Computed values

Ta₂MnB₄ (Immm), double counting: fixed, bands: r2scan, kelvin: 600 by r²SCAN+DMFT at 600 K with a fixed double counting, paramagnetic → paramagnet's gap by DMFT 0.0 eV, instantaneous local moment by DMFT 2.53 μB